DFT results

formula & symmetry & system & method & remark & substitution energy E$_{sub}$ [eV] \\
\hline
Y5Ir3 & P4/ncc & Sc substituting for Y (10-fold site), 1 in 20 & PET-MAD-S 1.6 (machine-learned potential) & - & -0.31 \\
CdZn7S8 & P3m1 & Li substituting for Cd, 1 in 4 & PBE & - & -0.23 \\
In2Al5AsSb6 & P1 & Ga substituting for Al (site 4 of 5), 1 in 10 & PBEsol & - & 0.03 \\
cubic ScN & - & Si$_\text{N}$ center, 1 in 16 & PBE & - & 6.81 \\
GeBi2Sb2Te7 & P3m1 & Br substituting for Te (site 2 of 7), 1 in 21 & LDA & doubtful: it includes the strain energy of another functional's geometry & -0.31 \\
YCoGa5 & P4/mmm & Sr substituting for Y, 1 in 4 & PBE & - & 1.51 \\
InGaSe2 & P63mc & Hg substituting for Ga, under -1.5% of biaxial strain in the (0001) plane, 1 in 8 & optB88-vdW & doubtful: it includes the strain energy of another functional's geometry & 1.50 \\
triclinic Si & P$\bar{1}$ & P$_\text{Si}$ center (site 2 of 4), 1 in 32 & MACE-MPA-0 (machine-learned potential) & - & 0.03 \\
hexagonal WNbSe$_4$ & P$\bar{6}$m2 & vanadium atom occupying a W lattice site, 1 in 4 & LDA & doubtful: it includes the strain energy of another functional's geometry & -0.25 \\
pyrite-type PtSb$_2$ & Pa$\bar{3}$ & Ga$_\text{Sb}$ center, 1 in 32 & PBE & - & 0.53 \\
triclinic Ga$_2$In$_2$Se$_3$Te & P1 & P$_\text{Se}$ center (site 1 of 3), under +1% of biaxial strain in the (100) plane (on the ordered crystal's own axes), 1 in 12 & PBE+D3(BJ) & - & 1.33 \\
In2AlAsSb2 & P3m1 & Zn substituting for Al, 1 in 4 & r²SCAN & - & 0.38 \\